DFT results

Formula & Case & Theory & Remark & log10(ν$_{des}$ / s⁻¹) for desorption of the intact molecule at 250 °C & log10 of the rate coefficient for molecular desorption in s⁻¹ at 150 °C & log10 of the rate coefficient for molecular desorption in s⁻¹ at 250 °C & log10 of the rate coefficient for molecular desorption in s⁻¹ at 350 °C & log10 of the rate coefficient for molecular desorption in s⁻¹ at 450 °C \\
\hline
bare Mo(110) slab & H2 adsorbed on a full inhibitor layer of ethanol (bound by EtOH → C2H5O* + ½ H2; 5.9 per nm²), lateral cell area: 1.54 nm² & transition-state theory on r²SCAN+rVV10 & this method missed its lab check on layers' densities and losses; the reference surface relaxed to a lower form & 11.7 & 12.2 & 12.1 & 12.0 & 11.9 \\
methyl-terminated amorphous SiO$_{2}$ (model SiOCH, 2.8 Si-CH$_{3}$ nm⁻² and 1.4 OH nm⁻²) with MoCl$_{5}$ chemisorbed via O-H* + MoCl$_{5}$ → O-MoCl$_{4}$* + HCl & H2 adsorbed, lateral cell area: 1.45 nm² & transition-state theory on r²SCAN+rVV10 & not checked against measurements; one patch of a glass that a learned potential made; the reference surface relaxed to a lower form; the slab may have a lower form & 11.8 & 12.5 & 12.3 & 12.2 & 12.1 \\
non-crystalline Si$_{3}$N$_{4}$ with 4.3 NH$_{2}$ and 4.3 NH groups per square nanometre and MoCl$_{4}$ grafted onto N by reaction of MoCl$_{5}$ with a surface N-H group (HCl released) & H2 adsorbed, lateral cell area: 1.16 nm² & transition-state theory on r²SCAN+rVV10 & not checked against measurements; one patch of a glass that a learned potential made; the precursor's own reaction is doubtful; the slab has a lower form & 12.6 & 12.7 & 12.7 & 12.6 & 12.6 \\